{"formula": "dissociation of [Sn(C2H9N2)(OH)(H2O)3]²⁺ into [Sn(C2H8N2)(OH)]⁺, H⁺ and 3 H2O in water", "case": "ligand, in any protonation state: ethylenediamine", "xc": "LC-ωPBE-D3(BJ)/SMD//B3LYP-D4 with no outer waters and a literature proton hydration energy", "remark": "the same calculation in ωB97M-V/SMD missed its lab check; the method's mean absolute error on like measurements is 4.1 log units", "−log₁₀ K_a (T = 25 °C)": -3.5}